First-principles data

Cs2KRbAu4Se4 [Imm2] by HSE06 → avg. distance from K to its 13 NNs 3.917 Å